Simulation summary

1. Nb3AsP2 [P-6m2, no. 187]: LDA formation energy -1.00 eV per atom
2. ZrCuInAl [Pmmm, no. 47]: PET-MAD-S 1.6 (machine-learned potential) shear modulus (Hill average) 59.89 GPa, Young's modulus (Hill average) 150.0 GPa, Poisson's ratio (Hill average) 0.253, longitudinal speed of sound in a polycrystal 5.081 km/s, transverse speed of sound in a polycrystal 2.923 km/s, elastic Debye temperature 371.8 K
3. ordered HgS0.25Se0.25Te0.5 [I-42m, no. 121], -2.4% [110] uniaxial strain: Stillinger-Weber (force field) lowest optical phonon at the zone centre (negative if imaginary) 51.06 cm⁻¹
4. TiOsCoGa [F-43m], on the lattice of TiFeCoGa: r²SCAN net magnetic moment 0.00 μB per atom
5. NaMg2AlS4 [I-42m, no. 121]: PBEsol volume 22.4 Å³ per atom
6. In3BP3As [Amm2]: revTPSS computed band gap 0.15 eV
7. BaZrAs2 [P63/mmc, no. 194]: r²SCAN lowest optical phonon at the zone centre (negative if imaginary) 58.56 cm⁻¹
8. RbCaH2F [P4/mmm, no. 123], -0.8% [100] uniaxial strain: r²SCAN (remark: without LO-TO splitting) highest zone-center phonon frequency 1186 cm⁻¹